Simulation summary

DFT (r2SCAN) run on Pt12Cu8Be in C2/m finished: formation energy = -0.18 eV/atom
r²SCAN+rVV10 run on Bi31MoAs16S31Cl in Pm, No. 6 finished: shear modulus = 22 GPa, Young's modulus = 55 GPa
r²SCAN+rVV10 run on CoCu2GaSb2 in I2_12_12_1, No. 24 finished: formation energy = 0.02 eV/atom
r²SCAN+rVV10 run on MgSc2HfTe6 in P-31m, No. 162 finished: volume = 29.5 Å³/atom
r²SCAN+rVV10 run on BaCaSb in I4/mmm, No. 139 finished: formation energy = -1.16 eV/atom
DFT (r2SCAN) run on La8Sc3Al4HfO24 in P4/m, No. 83 finished: shear modulus = 94 GPa, Young's modulus = 242 GPa
DFT (r2SCAN) run on Zr3Ge2AsSeS2 in P4/nmm, No. 129 finished: formation energy = -1.26 eV/atom
HSE06+D3 run on BiRu3O9 in R-3, No. 148 finished: theoretical least direct gap = 1.97 eV, density = 6.65 g/cm³, energy above competing phases = 90 meV/atom
r²SCAN+U run on Fe9O10 in P-1, No. 2 finished: density = 5.55 g/cm³, energy above competing phases = 42 meV/atom
DFT (r2SCAN) run on Pd5AuSn2 in Pbam, No. 55 finished: bulk modulus = 159 GPa
DFT (r2SCAN) run on Li5Ga4Al11O10N10 in Pmc21 finished: mean electron effective mass = 0.37 m_e
DFT (r2SCAN) run on CsBaRu4As4 in P4/mmm, No. 123 finished: density = 7.02 g/cm³, cohesive energy = 4.60 eV/atom, states at Fermi level = 0.395 per eV per atom